DFT results

* Cl-covered Si(001)-(2×1) with rebonded SB step edges, apart from the reacting sites, reaction Br* + H* → HBr(g) (recombinative desorption) at two neighbouring rebonded atoms at a step's foot (Si-Br and Si-H), cell cross-section 4.73 nm² parallel to the surface: transition-state theory on rev-vdW-DF2//r2SCAN+rVV10 (remark: r2SCAN+rVV10 missed its lab check on barriers; the products lie above the transition state; the saddle may be that of another motion) decadic logarithm of the kinetic constant for passing over the barrier, k in s⁻¹, at 400 °C -5.5, decadic logarithm of the kinetic constant for passing over the barrier, k in s⁻¹, at 600 °C -1.0, decadic logarithm of the kinetic constant for passing over the barrier, k in s⁻¹, at 800 °C 1.8, decadic logarithm of the kinetic constant for passing over the barrier, k in s⁻¹, at 1000 °C 3.7
* OH- and H-covered AlN(10-10), each outermost Al bearing one OH and each outermost N one H, reaction O-H* + MoO2Cl2 → O-MoO2Cl* + HCl (first ligand exchange), cell cross-section 0.93 nm² parallel to the surface: transition-state theory on ωB97M-V//r2SCAN+rVV10 (remark: r2SCAN+rVV10 missed its lab check on barriers; the products lie above the transition state) base-10 logarithm of the rate constant (s⁻¹) at 100 °C, with the adsorbed state as the initial state -1.0, base-10 logarithm of the rate constant (s⁻¹) at 200 °C, with the adsorbed state as the initial state 2.0, base-10 logarithm of the rate constant (s⁻¹) at 300 °C, with the adsorbed state as the initial state 3.9, base-10 logarithm of the rate constant (s⁻¹) at 400 °C, with the adsorbed state as the initial state 5.3
* hydroxylated (101) surface of α-cristobalite SiO2, 4.9 OH nm⁻², all single silanols, reaction O-HfCl3* + Me2NNH2 → O-HfCl2(NHNMe2)* + HCl (co-reactant's ligand exchange; following O-H* + HfCl4 → O-HfCl3* + HCl; the grafted Hf is bonded to one O and one OH of the surface), cell cross-section 1.63 nm² parallel to the surface: transition-state theory on rev-vdW-DF2//r2SCAN+rVV10 (remark: r2SCAN+rVV10 missed its lab check on barriers; a barrierless path may exist; a lower path may exist; the products lie above the transition state; the saddle may be that of another motion) base-10 logarithm of the rate constant (s⁻¹) at 300 °C, with the adsorbed state as the initial state 7.0, base-10 logarithm of the rate constant (s⁻¹) at 400 °C, with the adsorbed state as the initial state 8.1
* clean InAs(110), reaction Te (adatom) + As (top layer) → Te (top layer) + As (adatom) (an adatom's exchange into the top layer), 1.57 nm² cell: transition-state theory on HSE06-D3(BJ)//r2SCAN+rVV10 (remark: not checked against measurements; a lower path may exist) decadic logarithm of the kinetic constant for passing over the barrier, k in s⁻¹, at 400 °C 3.5, decadic logarithm of the kinetic constant for passing over the barrier, k in s⁻¹, at 550 °C 5.1, decadic logarithm of the kinetic constant for passing over the barrier, k in s⁻¹, at 700 °C 6.2
* a-Si3N4 with 4.3 NH2/nm² and 4.3 NH/nm², etch step (*N)2SiF2 + HF(g) + NH3(g) → (*N)SiF3 + *NH + NH3(g) (HF breaking the Si-N back bond, with NH3 as the proton's relay; once the site has reacted with 1 HF), cleavage of the 1.75 Å bond of the Si initially coordinated by F at 1.59 and 1.61 Å and N at 1.73 and 1.75 Å, cell area 1.16 nm²: transition-state theory on RPBE//r2SCAN+rVV10 (remark: r2SCAN+rVV10 missed its lab check on barriers; a lower path may exist; its edge-sharing tetrahedra may be unusually reactive; one patch of a glass that a learned potential made; one site of one small amorphous model; the surface is metastable, as it has a lower form) log10 of the forward rate constant (s⁻¹) at 25 °C, starting from the adsorbed reactant -19.0, log10 of the forward rate constant (s⁻¹) at 250 °C, starting from the adsorbed reactant -6.3, log10 of the forward rate constant (s⁻¹) at 600 °C, starting from the adsorbed reactant 0.4
* adsorbate-free Ru(0001), reaction TiCl2* → TiCl* + Cl* (further dissociation; following TiCl4 → TiCl3* + Cl* and then TiCl3* → TiCl2* + Cl*; the grafted Ti is bonded to four Ru of the surface), cell cross-section 1.01 nm² parallel to the surface: transition-state theory on r2SCAN+rVV10 (remark: not checked against measurements) decadic logarithm of the kinetic constant for passing over the barrier, k in s⁻¹, at 100 °C 2.9, decadic logarithm of the kinetic constant for passing over the barrier, k in s⁻¹, at 200 °C 5.0, decadic logarithm of the kinetic constant for passing over the barrier, k in s⁻¹, at 300 °C 6.3, decadic logarithm of the kinetic constant for passing over the barrier, k in s⁻¹, at 400 °C 7.3
* otherwise clean germanium(001)-2×1 with one arsenic atom bonded to the first atom as its dimer partner, reaction H* + H* → H2(g) (recombinative desorption) at neighbouring atoms of two dimers in one row (Ge-H and Ge-H), cell cross-section 2.56 nm² parallel to the surface: transition-state theory on HSE06-D3(BJ)//r2SCAN+rVV10 (remark: r2SCAN+rVV10 missed its lab check on barriers) decadic logarithm of the kinetic constant for passing over the barrier, k in s⁻¹, at 300 °C -1.1, decadic logarithm of the kinetic constant for passing over the barrier, k in s⁻¹, at 400 °C 1.1, decadic logarithm of the kinetic constant for passing over the barrier, k in s⁻¹, at 500 °C 2.7
* Si(001)-2×1 with H background coverage around the reaction site and one Sb surface atom at the nearest like site not bonded to that site, reaction SiHCl3(g) → SiHCl2* + Cl* (dissociative adsorption) at the two atoms of one dimer (bare Si and bare Si), no hydrogen adsorbed on antimony, 2.36 nm^2 supercell: transition-state theory on HSE06-D3(BJ)//r2SCAN+rVV10 (remark: r2SCAN+rVV10 missed its lab check on barriers) base-10 logarithm of the rate constant (s⁻¹) at 800 °C, with the adsorbed state as the initial state 11.2, base-10 logarithm of the rate constant (s⁻¹) at 1000 °C, with the adsorbed state as the initial state 11.3
* otherwise bare Si(001)-2×1 surface with a full top layer of Sb atoms, reaction In (adatom) + Sb (top layer) → In (top layer) + Sb (adatom) (an adatom's exchange into the top layer), cell cross-section 2.36 nm² parallel to the surface: transition-state theory on rev-vdW-DF2//r2SCAN+rVV10 (remark: not checked against measurements; its electronic state is in doubt) decadic logarithm of the kinetic constant for passing over the barrier, k in s⁻¹, at 400 °C 2.2, decadic logarithm of the kinetic constant for passing over the barrier, k in s⁻¹, at 600 °C 4.4, decadic logarithm of the kinetic constant for passing over the barrier, k in s⁻¹, at 800 °C 5.8, decadic logarithm of the kinetic constant for passing over the barrier, k in s⁻¹, at 1000 °C 6.7
* adsorbate-free Ir(111), reaction AlHMe2 → AlMe2* + H* (dissociative adsorption), cell cross-section 1.02 nm² parallel to the surface: transition-state theory on r2SCAN+rVV10 (remark: this method missed its lab check on barriers; a higher saddle may lie on the way; the saddle covers only a later part of the step; the saddle may be that of another motion) log10(k/s⁻¹) from the start of the reaction path at 100 °C 11.5, log10(k/s⁻¹) from the start of the reaction path at 200 °C 11.8, log10(k/s⁻¹) from the start of the reaction path at 300 °C 12.0, log10(k/s⁻¹) from the start of the reaction path at 400 °C 12.1
* Si(110) with H termination away from the reaction site, reaction AsH3(g) → AsH2* + H* (dissociative adsorption; AsH2 goes to the Si atom and H to the Ge atom) at two bonded surface atoms (bare Si and bare Ge), cell cross-section 1.25 nm² parallel to the surface: transition-state theory on rev-vdW-DF2//r2SCAN+rVV10 (remark: r2SCAN+rVV10 missed its lab check on barriers) base-10 logarithm of the rate constant (s⁻¹) at 800 °C, with the adsorbed state as the initial state 10.5, base-10 logarithm of the rate constant (s⁻¹) at 1000 °C, with the adsorbed state as the initial state 10.8
* clean (010) facet of β-Ga2O3, ligand transfer O* + COCl2 → O-COCl* + Cl*, which hands Cl to a top Ga atom (originally bonded to 3 O), simulation cell with a 1.37 nm² cross-section parallel to the surface: transition-state theory on r2SCAN+rVV10 (remark: not checked against measurements; the surface is metastable, as it has a lower form) base-10 logarithm of the forward rate constant in s⁻¹ at 150 °C, with the adsorbed state as the initial state 9.2, base-10 logarithm of the forward rate constant in s⁻¹ at 250 °C, with the adsorbed state as the initial state 9.7, base-10 logarithm of the forward rate constant in s⁻¹ at 350 °C, with the adsorbed state as the initial state 10.1